Computed values

With r2SCAN, we obtain for GeAs₃ (space group Im-3m, cubic) (remark: doubtful) a density of states within about 0.4 eV of the Fermi level of 0.362 states/eV per atom. With PBE, we obtain for LuScO₃ (space group C2/m, monoclinic) a lattice constant a of 12.82 Å, a lattice constant b of 3.274 Å, a lattice constant c of 6.387 Å, a density of 7.258 g/cm³, a mean distance to the nearest neighbour of 2.128 Å and a β of the conventional cell of 113.8 °. Calculations on a freestanding sheet of MoZrS₄ (space group Cm, monoclinic) (1-layer) with PBE+D3(BJ) yield a mean distance to the nearest neighbour of 2.450 Å, a height between the outermost atoms of 3.206 Å, a lattice constant a of 3.315 Å and a lattice constant b of 5.863 Å. With PW91, we obtain for the (11-20) surface plane of TiS (space group P-6m2, hexagonal) (9.6-Å-thick slab) a density of states within about 0.2 eV of the Fermi level of 0.872 states/eV per atom. With AM05, we obtain for B2 ZrRu (space group Pm-3m) a density of states within about 0.4 eV of the Fermi level of 0.354 states/eV per atom. Calculations on a neutral Ni-site vacancy (site 2 of 2) in NiKPS₄ (space group P4₂/mnm, tetragonal) (28 atoms/cell) with WC (remark: doubtful: the moment doesn't fit the electron count, so bands are partly filled on this k-mesh) yield a net spin moment of the cell of 1.333 μB and a largest spin moment on one atom of 0.320 μB. Calculations on the (11-20) surface plane of PbSi₇ (space group R3m, rhombohedral) (3.9-Å-thick slab) with PBEsol yield a calculated band gap of 0.00 eV. Calculations on the (110) surface of chalcopyrite CuAlS2 (space group I-42d) (9.4 Å film) with r2SCAN+D3(BJ) yield a calculated smallest direct gap of 1.946 eV. Experiment gives bulk CuAlS2 (chalcopyrite, I-42d) a band gap of 3.49 eV (direct). Calculations on a neutral S-on-Se antisite in HfSSe (space group P2/m, monoclinic) (24 atoms/cell) with PBE+D3(BJ) yield a mean outward shift of the defect site's first shell of neighbours of -0.022 Å and a largest shift of a host atom of 0.024 Å. With PBE, we obtain for the (110) surface plane of KCsF₂ (space group P4/mmm, tetragonal) (8.8-Å-thick slab) a surface energy of 0.09 J/m2. Calculations on a neutral O vacancy (site 6 of 6) in Zn3In2O6 (space group R3m) (33-atom cell) with PBEsol+D3 yield a calculated gap between filled and empty levels of 0.000 eV. Calculations on the (001) surface plane of Al₂Ga (space group I4/mmm, tetragonal) (11.7-Å-thick slab) with LDA yield a work function of 4.19 eV. Calculations on LiAlSe2 (space group I-42d) with r2SCAN yield a formation energy of -1.27 eV/atom. With HSE06@PBE, we obtain for the (010) surface plane of Cd₂BeSSe₂ (space group Imm2, orthorhombic) (6.1-Å-thick slab) an ionization potential of 5.74 eV. With PBEsol, we obtain for Ga₂AsN (space group Cm, monoclinic) a volume of 16.1 Å³/atom. Calculations on O substituting for N (site 3 of 3) in Zr6CN5 (space group Cmmm) (20% O) with PBEsol yield a density of states within about 0.4 eV of the Fermi level of 0.336 states/eV per atom. Calculations on SnZnHgS₄ (space group I-4, tetragonal) with PET-OMAD-S (machine-learned potential) yield a volume of 23.7 Å³/atom. With rev-vdW-DF2, we obtain for Sb on the S site (next to 3 Ta) in MoTaS₄ (space group P-6m2, hexagonal) (1/16 substitution) a substitution energy of 2.42 eV. Calculations on a neutral interstitial F atom in Ga₂SeS (space group P-6m2, hexagonal) (32 atoms/cell) with PBE+D3(BJ) yield a largest shift of a host atom of 0.739 Å. With PET-MAD-S 1.6 (machine-learned potential), we obtain for a freestanding sheet of hexagonal GaTe (space group P6₃/mmc, hexagonal) (1-layer) (remark: doubtful: it includes the strain energy of another functional's geometry) a formation energy of -0.44 eV/atom. With PBE, we obtain for the (001) surface plane of Al₂Ge₂O₇ (space group C2/c, monoclinic) (9.1-Å-thick slab) an ionization potential of 7.95 eV. With rVV10, we obtain for a freestanding sheet of MoWSTe₃ (space group C2/m, monoclinic) (1-layer) a cleavage energy of 0.46 J/m2. With PBE, we obtain for Zr substituting for Y in elpasolite Rb2NaYF6 (space group Fm-3m) (1 in 4) (remark: doubtful: the moment doesn't fit the electron count, so bands are partly filled on this k-mesh) a net spin moment of the cell of 0.750 μB and a largest spin moment on one atom of 0.512 μB. With PBE, we obtain for BiZn (space group Pbca, orthorhombic) a density of states within about 0.4 eV of the Fermi level of 0.175 states/eV per atom. Calculations on IrLaGe₃ (space group I4mm, tetragonal) with r2SCAN (remark: doubtful: it includes the strain energy of another functional's geometry) yield a formation energy of -0.79 eV/atom. With PBEsol, we obtain for Ge5Si9 (space group Imm2) a lattice constant a of 3.902 Å, a lattice constant b of 3.903 Å and a lattice constant c of 38.50 Å. Calculations on a freestanding sheet of Sc₃SbAs₂Se₃Te₆ with PBE yield a mean distance to the nearest neighbour of 2.820 Å, a height between the outermost atoms of 6.760 Å, a lattice constant a of 7.028 Å, a mean distance from Sb to its 6 nearest neighbours of 2.983 Å and a mean distance from As to its 6 nearest neighbours of 2.889 Å. With MACE-MPA-0 (machine-learned potential), we obtain for SnGe (space group I-4m2, tetragonal) a volume of 28.5 Å³/atom. With HSE06, we obtain for ZnCdSn2O6 (space group R3) a calculated band gap of 2.99 eV. With r2SCAN, we obtain for V₃B₂ (space group P4/mbm, tetragonal) a lattice constant a of 5.706 Å and a lattice constant c of 3.010 Å. Experimentally, V3B2 (P4/mbm) has a = 5.76, c = 3.04 Å (D5a). Calculations on the (010) surface plane of InSbTe₃ (space group Cc, monoclinic) (8.2-Å-thick slab) with PBE yield an electron affinity of 4.36 eV. Calculations on the (001) surface plane of TaZr₂C₂N (space group I4/mmm, tetragonal) (6.8-Å-thick slab) with PBEsol yield a surface energy of 1.80 J/m2.